With rSCAN, we obtain for a freestanding sheet of ordered Sb2Se1.5Te1.5 (biaxial in-plane strain ε = +1.5%) a calculated smallest direct gap of 0.690 eV.